{"formula": "C_O close to the interface of the a-SiO₂/a-InGaZnO₄ heterostructure, model no. 2", "case": "4.0 Å into the amorphous InGaZnO4 from interface 1", "xc": "TASK", "remark": "one site in one model; one charge is only metastable; includes a wider rearrangement of the stack; an unsure charge correction; the same calculation in HSE06 missed its lab check", "+4/+3 CTL referenced to the VBM of amorphous InGaZnO₄ [eV]": 4.11}
{"formula": "V_O–2H complex near the interface of a-Al₂O₃ on a-InGaZnO₄", "case": "6.6 Å into the amorphous InGaZnO4 from interface 2", "xc": "r²SCAN", "remark": "one site in one model; one charge is only metastable; the passivant doesn't stay bonded at the defect; a nearby site is lower; a lower state of another sort isn't counted; includes a wider rearrangement of the stack; an unsure charge correction; the same calculation in HSE06 missed its lab check", "+4/+3 CTL referenced to the VBM of amorphous InGaZnO₄ [eV]": 2.68}
{"formula": "an O vacancy near the interface of amorphous HfO2 on amorphous InGaZnO4", "case": "6.5 Å into the amorphous InGaZnO4 from interface 2, at a site bonded to 1 Ga + 1 In + 1 Zn", "xc": "TASK", "remark": "one site in one model; a metastable level in HSE06; the glass itself may hold the carrier; a nearby site is lower; a lower state of another sort isn't counted; a lower structure may be missing; the same calculation in HSE06 missed its lab check", "+2/+1 CTL referenced to the VBM of amorphous InGaZnO₄ [eV]": 1.55}